Simulation summary

Calculations on tetragonal V2WMn3 [P4/mmm] with r²SCAN yield a universal anisotropy index A^U of 0.32.
With r2SCAN+U, we obtain for monoclinic MnOsSb2O6 [P2_1/c] an Os quadrupolar coupling magnitude of 326 MHz and a highest-frequency Os NQR line of 184 MHz.
Calculations on tetragonal Mg2Pd6Au [P4_2/mnm] with r²SCAN yield an Au quadrupolar coupling magnitude of 159 MHz and a highest-frequency Au NQR line of 79.5 MHz.
Calculations on monoclinic HoVO3 [P2_1/c] with HSE (remark: 4f levels left out) yield a computed Eg^dir of 2.79 eV.
Calculations on Fe on Zr's site in orthorhombic CaZrO3 [Pnma] (in the growth that favours it most) with r2SCAN with HSE06 band edges yield a ΔHf (EF = E_VBM + Eg/2) of 0.19 eV.
With r2SCAN+rVV10, we obtain for monoclinic Sr6PdP2N [P2_1/c] an energy above the convex hull of 91 meV per atom, an atomisation energy per atom of 3.70 eV per atom and a calculated density of 4.09 g/cm^3.
With r²SCAN, we obtain for Ce3RhPt2InPb2 [Amm2] a (Vxx − Vyy)/Vzz at the Rh site of 0.66, a Vzz(Pt) of 42.6 ×10²¹ V/m², a (Vxx − Vyy)/Vzz at the Pt site of 0.29, a Vzz(In) of -2.53 ×10²¹ V/m² and a (Vxx − Vyy)/Vzz at the In site of 0.59.
With r2SCAN + spin-orbit coupling, we obtain for V3Cr2Co [P4/mmm] an orbital magnetic moment of chromium with spins along c of -0.007 μB.